Computed values

transition-state theory on ωB97M-V//r2SCAN+rVV10 gives diethylzinc adsorbed on a full inhibitor layer of (dimethylamino)trimethylsilane (bound by SiMe3(NMe2) + H* → SiC3H9* + C2H7N; 2.8 per nm²), less one molecule per cell, on a-SiO2 (4.1 OH/nm²) (supercell area of 1.45 nm²) (remark: not checked against measurements; one patch of a glass that a learned potential made; the slab has a lower form; with estimated vibrations) an Arrhenius desorption activation energy of the intact molecule at 250 °C of 0.72 eV, a log10 of the molecular desorption rate constant in s⁻¹ at 150 °C of 8.4, a log10 of the molecular desorption rate constant in s⁻¹ at 250 °C of 10.0 and a log10 of the molecular desorption rate constant in s⁻¹ at 350 °C of 11.1.

transition-state theory on r2SCAN+rVV10 predicts that RuO4 adsorbed on a full inhibitor layer of benzotriazole (bound by benzotriazole + NH2* → C6H4N3* + NH3; 3.4 per nm²), less one molecule per cell, on a-Si3N4 surface bearing 4.3 NH2 groups and 4.3 NH groups per nm² (supercell area of 1.16 nm²) (remark: not checked against measurements; one patch of a glass that a learned potential made; the slab has a lower form; with estimated vibrations) has an Arrhenius desorption activation energy of the intact molecule at 250 °C of 0.58 eV, a log10 of the pre-exponential factor for molecular desorption in s⁻¹ at 250 °C of 15.4, a log10 of the molecular desorption rate constant in s⁻¹ at 150 °C of 8.4, a log10 of the molecular desorption rate constant in s⁻¹ at 250 °C of 9.8 and a log10 of the molecular desorption rate constant in s⁻¹ at 350 °C of 10.7.